Ga2 In1 N3 (C2221) by LAK (remark: doubtful: it includes the strain energy of another functional's geometry) -> energy relative to the I-4m2 order -9.370 meV/atom
Ga3As2Sb (C2221) by PET-OMat-S (machine-learned potential) -> energy relative to the I-4m2 order -6.223 meV/atom
In3P2Sb (C222) by PBEsol -> energy relative to the I-4m2 order -1.094 meV/atom
Cd2 Hg1 Te3 (C222) by PBE -> energy relative to the I-4m2 order 0.400 meV/atom
Ge1 Sc2 Te4 (Cmme) by PBEsol -> energy relative to the I-4m2 order 7.929 meV/atom
C1 Hf4 N2 (I4/mmm) by PBE (remark: doubtful: it includes the strain energy of another functional's geometry) -> energy relative to the I-4m2 order -28.63 meV/atom
Hg3 Se1 Te2 (C222) by PBEsol -> energy relative to the I-4m2 order -0.099 meV/atom
As2 In3 P1 (C222) by rev-vdW-DF2 -> energy relative to the I-4m2 order -0.583 meV/atom
Al3As2Sb (C222) by revTPSS (remark: doubtful: it includes the strain energy of another functional's geometry) -> energy relative to the I-4m2 order -0.622 meV/atom
As1 In3 Sb2 (C2221) by PBEsol (remark: doubtful: it includes the strain energy of another functional's geometry) -> energy relative to the I-4m2 order -6.627 meV/atom
In1 N4 Sc2 Y1 (I4/mmm) by PBE (remark: doubtful: it includes the strain energy of another functional's geometry) -> energy relative to the I-4m2 order 20.39 meV/atom
Al2 B1 P3 (C2221), ordered, space group C2 by PBE+D3(BJ) (remark: doubtful: it includes the strain energy of another functional's geometry) -> energy relative to the I-4m2 order -81.40 meV/atom
Bi2 Se4 Sn1 (Cccm) by LDA (remark: doubtful: it includes the strain energy of another functional's geometry) -> energy relative to the I-4m2 order -9.036 meV/atom